Task: estimate the HSE06 result for CdSb2S4 in C2/m.
Answer: computed E_gap 1.90 eV